First-principles data

HISS + one-dimensional multiphonon theory with HSE06 coupling gives interstitial N in InGaZnO4 (P2/m) (with its cations ordered, net spin 0 μB at charge +3 and 1 μB at charge +2) (remark: an unsure charge correction; other routes probably dominate; depends on where the coupling is taken; such values missed their lab check badly, and real capture can be far faster) a direct MPE electron capture cross section at 300 K (initial charge +3) of 2.4e-18 cm².